DFT results

silver antimony disulfide (No. 13) by r²SCAN → conduction-band effective mass 0.29 m0